Computed values

With r2SCAN meta-GGA, we obtain for the (001) facet of ZnNi2La2 (Immm) (nonmagnetic calculation) a work function Φ of 2.3 eV. Calculations on the (20-25) facet of Cu3IrMg2 (R-3m) with DFT (PBEsol) yield a work function Φ of 4.0 eV. With r2SCAN meta-GGA, we obtain for the (110) facet of half-Heusler SnCuMg a work function Φ of 4.3 eV. Calculations on the (201) facet of PdZr4Si (P4/mcc) with r2SCAN meta-GGA yield a work function Φ of 3.6 eV. With r2SCAN meta-GGA, we obtain for the (10-12) facet of niccolite (NiAs) (nonmagnetic calculation) a work function Φ of 5.0 eV. Calculations on the (120) surface of BaAu3In3 (Pmmn) with r2SCAN meta-GGA yield a work function Φ of 3.6 eV. With r2SCAN meta-GGA, we obtain for the (10-10) surface of Zr5Al4 (P63/mcm) a work function Φ of 4.5 eV. With r2SCAN+rVV10, we obtain for the (101) facet of InSc3S (Pnma) a work function Φ of 3.4 eV. With RPBE, we obtain for the (210) surface of BiPtSe (P213) a work function Φ of 4.3 eV. Calculations on the (0001) facet of AlB2-type YB2 with r2SCAN meta-GGA yield a work function Φ of 3.1 eV. With r2SCAN meta-GGA, we obtain for the (102) facet of Pd4Se (P-421c) a work function Φ of 5.0 eV. Calculations on the (101) facet of Zr5HfN5 (C2/m) with r2SCAN meta-GGA yield a work function Φ of 2.5 eV. Calculations on the (111) facet of Al3Th2Si4 (Cmce) with r2SCAN meta-GGA yield a work function Φ of 4.2 eV. With r2SCAN+rVV10, we obtain for the (10-12) facet of Sn3Zr5 (P63/mcm) a work function Φ of 4.1 eV. With r2SCAN meta-GGA, we obtain for the (100) facet of AlZn2Ti2 (Cmmm) a work function Φ of 4.5 eV. Calculations on the (100) facet of Ti5Si4 (P41212) with r2SCAN meta-GGA yield a work function Φ of 4.2 eV. Calculations on the (100) facet of BiNb3 (Pm-3n) with r2SCAN meta-GGA yield a work function Φ of 3.8 eV. With r2SCAN meta-GGA, we obtain for the (001) facet of NbBa2O4 (I4/mmm) a work function Φ of 2.2 eV. With r2SCAN meta-GGA, we obtain for the (211) surface of Ti6PtSb (Pm-3) a work function Φ of 3.7 eV. With r2SCAN+rVV10, we obtain for the (210) facet of FeB-type ZrGe a work function Φ of 4.2 eV. With r2SCAN meta-GGA, we obtain for the (11-23) surface of Zr3N (R-3c) a work function Φ of 3.7 eV. Calculations on the (110) facet of Ga4Co9Nd (I4/mcm) with r2SCAN meta-GGA yield a work function Φ of 3.8 eV. With r2SCAN meta-GGA, we obtain for the (310) surface of Sr2PdAl2 (Immm) a work function Φ of 2.9 eV. Calculations on the (211) facet of AlOs (Pm-3m) with r2SCAN meta-GGA yield a work function Φ of 5.0 eV. With r2SCAN+rVV10, we obtain for the (110) facet of RhOsSc2 (Fm-3m) a work function Φ of 4.2 eV. With r2SCAN meta-GGA, we obtain for the (30-32) facet of InPdHo (P-62m) a work function Φ of 3.7 eV. With r2SCAN meta-GGA, we obtain for the (110) facet of AuCu3-type Pt3Y a work function Φ of 4.3 eV. With rev-vdW-DF2, we obtain for the (0001) facet of In2ScTe4 (R-3m) a work function Φ of 4.2 eV. Calculations on the (121) surface of Ti5Rh6Al (Immm) with r2SCAN meta-GGA yield a work function Φ of 4.0 eV. Calculations on the (210) facet of CoFeP (Pnma) with r2SCAN meta-GGA yield a work function Φ of 4.8 eV. Calculations on the (121) facet of MoBiO4 (Pnna) with r2SCAN meta-GGA yield a work function Φ of 4.5 eV. Calculations on the (100) surface of Zr3V3C (Fd-3m) with r2SCAN meta-GGA yield a work function Φ of 3.6 eV.